PBEsol on rescaled r2SCAN geometries gives the interstitial-substitutional N-P pair (P on the Ru site) in Ru in P6_3/mmc, no. 194 (separated by 4.45 Å, 1 host atom adjacent to both, 6 Ru around N, 96-site supercell) (remark: not checked against measurements; the interaction reaches far, so further shells and periodic images may matter) a binding energy (positive for attraction) of 0.118 eV.
RPBE on rescaled r2SCAN geometries gives a pair of Ru atoms, each substituting for Mo, in Mo in Im-3m, no. 229 (108-site cell, d = 2.92 Å (sites 2.73 Å apart), no host neighbours in common) (remark: the same calculation in r2SCAN missed its lab check on indium's pairs in Cu and Ag) a binding energy (positive for attraction) of 0.113 eV.
RPBE on rescaled r2SCAN geometries predicts that the Ir-N pair (Ir on Cu's site and interstitial N) in Cu in Fm-3m (108-site supercell, 3.16 Å apart, sharing 3 host neighbours, N beside 6 Cu) (remark: not checked against measurements) has a binding energy (positive for attraction) of -0.140 eV.